amorphous Si$_3$N$_4$ surface with 4.3 NH$_2$ nm⁻² and 4.3 NH nm⁻², MoO2Cl2 adsorbed on a full inhibitor layer of 1,2-ethanedithiol (bound by ethanedithiol + NH2* → C2H5S2* + NH3; 3.4 per nm²), 1.16 nm² supercell by r2SCAN+rVV10 (remark: one patch of a glass that a learned potential made; the reference layer relaxed to a lower form; the slab has a lower form) → d$_{min}$(Mo_molecule–S_inhibitor) 2.92 Å, z(Mo, precursor) − z(top heavy atom, undisturbed layer) 1.5 Å, total Bader charge of the adsorbed molecule -0.16 e